Task: estimate the r²SCAN on HSE06 geometries result for a pair made of Al replacing Ga and Mg replacing Ga in hexagonal GaN (charge 0, spin 1/2, about C1 symmetry, nucleus: Ga with 4 N at 1.91 to 1.96 Å, 5.0 Å from the atom with the most spin) (remark: may not be the lowest state of this charge; not fully relaxed; the cell is far too small for this state).
Answer: nuclear quadrupole coupling constant (NQCC) of gallium-69 -10.7 MHz and net spin within the atom's Voronoi cell 0.000 electrons

Q: What does DFT (r2SCAN) give for Cd diffusion via vacancies in AlNi [Pm-3m, No. 221] (occupying the Ni lattice site, associated with a missing Ni atom) (remark: not checked against measurements; an upper bound; activation energies built on it missed their lab check)?
A: The migration barrier in all three dimensions is 2.79 eV and the maximum saddle-point energy of the dopant-moving jumps, with the lowest dopant–vacancy pair as zero is 1.29 eV.

Q: What does hybrid DFT (HSE06) give for a pair made of N replacing O and interstitial Cu in monoclinic HfO2 (charge +1, spin 1/2, on the O site with 3 Hf at a mean 2.08 Å, about C1 symmetry, nucleus: O with 1 Cu at 1.95 Å and 3 Hf at 2.15 to 2.19 Å, 1.95 Å from the atom with the most spin, mean of 2 alike)?
A: The local p-channel spin population (PAW-sphere projection) is 0.084 electrons.

Task: estimate the binary-encounter-Bethe (BEB) theory on G0W0 levels//ωB97X-D3(BJ) result for gaseous V(SH) (name: (sulfanyl)vanadium) (remark: not checked against measurements).
Answer: total electron-impact ionization cross section at the peak 9.93 Å² and incident electron energy at maximum ionization cross section 62 eV

Task: estimate the DFT (r2SCAN) result for an In atom (bonded to 6 O; to 5 O without the defect; 3.71 Å from the defect) at an O vacancy (charge 0; the missing O was bonded to 3 Ga; nearest metals Ga at 1.5 Å, Ga at 1.5 Å, Ga at 3.4 Å, Ga at 3.7 Å and Ga at 3.7 Å) in amorphous oxide of In and Ga in the atomic ratio 1:5 (remark: not checked against measurements; a learned potential made the glass; includes a lasting rearrangement of the glass; with the core hole its sign may differ).
Answer: initial-state indium 1s core-electron binding energy minus its mean value in the film without defects 0.11 eV and In 1s binding energy shift in the initial-state approximation, relative to the same atom without the defect -0.07 eV

Task: estimate the rev-vdW-DF2 result for TaBr5/TaSi2(10-12) (Si-terminated, Si precoverage 11.8 nm⁻²) (periodic surface cell of 1.53 square nanometres).
Answer: q_ads (Bader) -0.66 e, ΔΦ (after minus before adsorption) 0.40 eV and maximum harmonic vibrational wavenumber of the adsorbate 228 1/cm

Task: estimate the DFT (r2SCAN) result for an In atom (bonded to 6 O; 3.90 Å from the defect) at an O vacancy holding one H (charge -1; as H on metal; the missing O was bonded to 3 Ga; nearest metals Ga at 1.6 Å, In at 2.2 Å, Ga at 2.3 Å, Ga at 2.9 Å and Ga at 3.4 Å) in amorphous oxide of In and Ga in the atomic ratio 1:2 (remark: such values missed their lab check, which had only other elements; a learned potential made the glass; metals trap two of the electrons, and in HSE06 such forms are almost never as stable as charge +1).
Answer: quadrupole coupling constant C_Q of ¹¹⁵In -143 MHz and η (EFG) 0.55

Task: estimate the HSE06+D3(BJ) result for W on Hf's site near the interface of amorphous HfO2 on monolayer WSe2 (5.9 Å into the amorphous HfO2 from interface 1, at a site bonded to 7 O, Fermi level at the VBM of monolayer WSe2, against bcc W and hcp Hf) (remark: one site in one model; not converged with the cell's size; a hybrid's energy for a metal is a doubtful reference; not checked against measurements).
Answer: E_f (q = -1) 8.88 eV

Q: What does DFT (PBEsol) give for the fcc Cu Σ27(115)[1-10] symmetric tilt grain boundary with a solute Pd atom (solute coverage of one atom per 1.00 nm²) (remark: only its sign in r2SCAN was checked against measurements)?
A: The Rice-Wang ΔW_sep per solute, most favorable free-surface site on either side of the fracture (< 0 embrittling) is 0.11 eV.

Q: What does rev-vdW-DF2//r²SCAN+rVV10 give for the reaction GaCl3(g) → GaCl2* + Cl* (dissociative adsorption) at two atoms of one trimer (bare As and bare As) on clean InAs(111)B-2×2 (1.92 nm² cell) (remark: r2SCAN+rVV10 missed its lab check on barriers)?
A: The activation energy from the adsorbed state is 1.18 eV, the apparent activation energy (TS relative to the separated reactants) is 0.29 eV and the reverse activation barrier Ea(rev) is 0.71 eV.

Q: What does DFT (r2SCAN) give for a Ga atom (bonded to 4 O; 3.31 Å from the defect) at an O vacancy with one H 2.2 Å away (charge -1; as H on metal; the missing O was bonded to 2 Ga and 1 Zn; the metals nearest to the vacant site are Ga at 1.6 Å, Ga at 1.7 Å, Zn at 2.4 Å, Ga at 3.0 Å and Ga at 3.1 Å) in amorphous oxide of Ga and Zn in the atomic ratio 5:1 (remark: not checked against measurements; a learned potential made the glass; metals trap two of the electrons; without the cell's charged background, about 0.2 eV higher per unit of positive charge; with the core hole its sign may differ)?
A: The initial-state gallium 1s core-electron binding energy minus its mean value in the film without defects is 0.31 eV and the Ga 1s binding energy shift in the initial-state approximation, relative to the same atom without the defect is 0.06 eV.

Q: What does PBEsol ΔSCF on r²SCAN+rVV10 geometries give for a W atom (in C5O5W; bonded to 5 C, and to 3 Ru of the surface) of the adsorbed product of the step W(CO)6 → W(CO)5* + CO* on bare (0001)-oriented ruthenium surface (adsorption density 0.99 nm⁻²) (remark: its lab check passed, but had no case like this; its calibration, in a metal, may not carry over; the product may have lower forms; less sure for a transition metal in a compound)?
A: The W 4f7/2 core-level binding energy relative to EF (calibrated against one experimental peak) is 31.12 eV.

Q: What does r²SCAN ΔSCF on HSE06 geometries give for an N atom (bonded to 4 Si at 1.79 to 1.93 Å; 4.4 Å from the defect's centre; 0.6 Å into the amorphous Si2N2O from the interface) at an N vacancy (charge +1; 3.2 Å into the amorphous Si2N2O from the interface) in a stack of Si2N2O layer on the (001) surface of silicon (remark: atoms' shifts narrowly missed their lab check; one small model of the interface)?
A: The ΔBE (N 1s, same atom, with defect minus without) is 1.72 eV.

Task: estimate the r²SCAN + T-matrix result for I on C's site in C [Fd-3m] (charge +2, 1 unpaired electron) (remark: not checked against measurements; leaves out scattering by the defect's spin or reorientation).
Answer: ν_res, lowest resonant scattering frequency of phonons, sharp or broad, from phase shifts 4.9 THz

Task: estimate the HISS result for Fe on In's site with added H near the interface of amorphous HfO2 on amorphous In2O3 (3.0 Å into the amorphous In2O3 from interface 1) (remark: one site in one model; includes a wider rearrangement of the stack; not checked against measurements).
Answer: E_bind of H (isolated-atom reference, positive = stable against loss of the atom), same charge +4 with and without the atom 6.70 eV, E_bind of H (isolated-atom reference, positive = stable against loss of the atom), same charge +3 with and without the atom 4.99 eV, E_bind of H (isolated-atom reference, positive = stable against loss of the atom), same charge +2 with and without the atom 3.99 eV, energy required to remove the H atom to a free atom, with the Fermi level at the VBM of amorphous In2O3 6.24 eV and energy released on binding a free H atom, with the Fermi level at mid-gap of amorphous In2O3 4.91 eV

Task: estimate the rev-vdW-DF2 result for the band of the Hf-O stretch of OH bonded to Hf (mixed with the bend of OH bonded to Hf; the lower in wavenumber of 2 such; 2 modes per cell) at the reacting site before the step Hf-O-H* + HfCl4 → Hf-O-HfCl3* + HCl (earlier: HfCl4 binds at O-H and loses Cl as HCl, then H2O replaces the grafted group's Cl with OH, releasing HCl (three times)) on α-cristobalite SiO2(101) with 4.9 single silanols per nm² (1.6 nm² cell) (remark: not checked against measurements).
Answer: surface-normal component of the infrared intensity per cell 5.2 km/mol

Task: estimate the hybrid DFT (HSE06) result for a pair made of Ge replacing La and a missing O atom in A-La2O3 (charge 0, spin 1/2, on the O site with 4 La at a mean 2.39 Å, about Cs symmetry, nucleus: O with 5 La at 2.40 to 2.85 Å, 3.19 Å from the atom with the most spin) (remark: this charge is never the stable one).
Answer: ¹⁷O principal hyperfine coupling constant (smallest in magnitude) -11.3 MHz, principal component of A(¹⁷O) with the second-largest magnitude -11.3 MHz, largest-magnitude principal value of the ¹⁷O hyperfine tensor -21.1 MHz and A_iso^core(¹⁷O) 2.57 MHz

Task: estimate the DFT (PBEsol) result for the band of the bend of GeH bonded to three Si (2 modes per cell) at the reacting site before the step O-H* + HfCl4 → O-HfCl3* + HCl on Si0.5Ge0.5(100), with OH on each dimer's Si and H on its Ge, on alternate sides of the row (1.2 nm² cell) (remark: one random arrangement of the alloy).
Answer: mean harmonic wavenumber weighted by IR intensity 540 1/cm

Task: estimate the optB88-vdW//rev-vdW-DF2 result for dissociation of adsorbed CH4 into CH3* and H* on the Co/Si-terminated (100) surface of CoSi at a CH3 precoverage of 6.8 nm⁻² (periodic surface cell of 1.17 square nanometres) (remark: the same calculation in rev-vdW-DF2 missed its lab check on clean surfaces' barriers).
Answer: transition-state energy relative to the adsorbed reactant 1.12 eV, transition-state energy relative to the gas-phase reactant 0.87 eV and ΔEa,app (covered − clean), with gas-phase reference states 0.37 eV

Q: What does r²SCAN ΔSCF on r²SCAN+rVV10 geometries give for a surface Ti atom (bonded to 5 O, and to Cl of the adsorbate; 0.8 Å below the adsorbate-free surface's top heavy atom; one of 2 alike) beside intact adsorbed SiH2Cl2 on pristine anatase TiO2(101) (adsorption density 0.86 nm⁻²) (remark: its lab check passed, but had no case like this; its calibration, in a metal, may not carry over; at best metastable, as a reacted form is lower; less sure for a transition metal in a compound)?
A: The Ti 2p3/2 core ionization energy (relative to the vacuum level of the surface with no adsorbate, calibrated using one experimental peak) is 463.29 eV.

Task: estimate the DFT (r2SCAN) result for an In atom (neighbours O at 2.04, 2.10, 2.21, 2.21 and 2.27 Å; nearest metal Ga at 3.01 Å) in amorphous mixed oxide of indium, gallium and zinc in the atomic proportions 3:2:1 (non-defective cell, melt-quench realization 7) (remark: not checked against measurements; a learned potential made the glass).
Answer: initial-state indium 1s core-electron binding energy minus its mean value in the film without defects 0.48 eV

Q: What does r²SCAN+rVV10 give for the ligand transfer F* + SiCl2(CH3)2 → Cl* + SiFCl(CH3)2, which hands Cl to a top Hf atom (originally bonded to 6 F) on amorphous HfOF2 (1.39 nm² cell) (remark: one site of one small amorphous model)?
A: The ΔZPE of activation from the adsorbed state is 0.00 eV, the ZPE correction to ETS (referenced to separated reactants) is 0.03 eV, the ZPE correction to E_ads before reaction is 0.03 eV and the reaction ZPE change, ΔZPE_rxn (separated products minus separated reactants) is 0.00 eV.

Q: What does r²SCAN+rVV10 give for the reaction Ga-O + HF → Ga-F + H-O of one molecule with one Ga-O bond in amorphous Ga2O3 (at one 1.84 Å bond picked as typical, with the attacked Ga bonded to 5 O, and the leaving O to 3 Ga at angles of 99° and 129° to the bond) (remark: this method missed its lab check on reaction energies; a learned potential made the glass; other bonds change too; the search is unsure in glasses with a metal; the attacked bond doesn't fully break)?
A: The product-state energy with the free molecule plus empty glass as the zero of energy (negative = more stable) is -0.63 eV.

Task: estimate the LAK on r²SCAN geometries result for a Zn atom (bonded to 3 O; 3.31 Å from the defect) at an O vacancy holding one H (charge +1; as H on metal; the missing O was bonded to 2 In, 1 Ga and 1 Zn; nearest metals In at 2.0 Å, Zn at 2.1 Å, In at 2.4 Å, Ga at 3.0 Å and Ga at 3.3 Å) in amorphous mixed oxide of indium, gallium and zinc in the atomic proportions 1:3:2 (remark: such values missed their lab check; a learned potential made the glass).
Answer: ⁶⁷Zn quadrupole coupling constant (C_Q) 47.7 MHz